According to r²SCAN, an O atom (bonded to 2 In and 1 Zn; to 2 In and 2 Zn without the defect; 3.67 Å from the defect) at an O vacancy (charge 0; the missing O was bonded to 2 In and 1 Zn; nearest metals In at 1.8 Å, Zn at 2.1 Å, In at 2.5 Å, Ga at 3.1 Å and Ga at 3.6 Å) in a-InGaZnO4 (low density, 5.24 g/cc) (remark: such values missed their lab check; a learned potential made the glass) has a ¹⁷O quadrupolar coupling constant C_Q of 4.05 MHz and a quadrupolar asymmetry parameter η_Q of 0.61.